Simulation summary

BaCuSn (P4/nmm), La_Ba center, 1 in 8 / r²SCAN / density of states within about 0.4 eV of the Fermi energy 0.552 states/eV per atom
HfCrP (Pnma) / LDA / density of states within about 0.4 eV of the Fermi energy 0.935 states/eV per atom / electron spin polarization in an energy window around EF 23.24 % / largest local magnetic moment (spin contribution) 0.729 Bohr magnetons
V3Cr2 (I4/mmm), Fe substituting for Cr, 1 in 10 / GGA-PBEsol / density of states within about 0.4 eV of the Fermi energy 1.055 states/eV per atom
ZnIn4Ga5 (P1), Cd substituting for Ga (site 1 of 5), 1 in 15 / HSE / density of states within about 0.4 eV of the Fermi energy 0.352 states/eV per atom
Ti3FeS6 (P-31c), neutral Fe_i center, 40-atom cell / GGA-PBEsol / density of states within about 0.4 eV of the Fermi energy 0.697 states/eV per atom / electron spin polarization in an energy window around EF 3.47 % / total magnetic moment per cell 8.757 Bohr magnetons / largest local magnetic moment (spin contribution) 2.124 Bohr magnetons
Pd6NiCu (C2/m) / r²SCAN / density of states within about 0.4 eV of the Fermi energy 1.052 states/eV per atom / electron spin polarization in an energy window around EF -32.55 % / largest local magnetic moment (spin contribution) 1.203 Bohr magnetons
rutile vanadium dioxide / GGA-PBEsol / density of states within about 0.4 eV of the Fermi energy 0.541 states/eV per atom / electron spin polarization in an energy window around EF 69.67 % / largest local magnetic moment (spin contribution) 0.862 Bohr magnetons
Ti3Bi (C2), neutral Ti_i center, 32-atom cell / GGA-PBEsol / density of states within about 0.4 eV of the Fermi energy 1.134 states/eV per atom
MgPt6Sn (P4/mmm), neutral Mg-on-Sn antisite, 32-atom cell / HSE / density of states within about 0.4 eV of the Fermi energy 0.537 states/eV per atom
HfNbTe4 (P-3m1), neutral v_Nb center, 24-atom cell / LDA / density of states within about 0.4 eV of the Fermi energy 0.484 states/eV per atom
Mg5Zn (P4/mmm), neutral H interstitial, 54-atom cell / r²SCAN / density of states within about 0.4 eV of the Fermi energy 0.364 states/eV per atom
TiAu9 (C2/m), neutral Ti_Au center (site 2 of 5), 30-atom cell / OFR2 / density of states within about 0.4 eV of the Fermi energy 0.474 states/eV per atom
Mg8Bi (I4/mmm) / vdW-DF-C09 / density of states within about 0.4 eV of the Fermi energy 0.396 states/eV per atom
Zr2AuAg (P4mm), neutral C_i center, 32-atom cell / HSE / density of states within about 0.4 eV of the Fermi energy 0.431 states/eV per atom
WTiSn2S8 (C2/m) / HSE / density of states within about 0.4 eV of the Fermi energy 0.309 states/eV per atom
Nb3Co8Pt (P3m1) / GGA-PBEsol (remark: not the ground state) / density of states within about 0.4 eV of the Fermi energy 1.317 states/eV per atom / electron spin polarization in an energy window around EF -7.27 % / largest local magnetic moment (spin contribution) 0.687 Bohr magnetons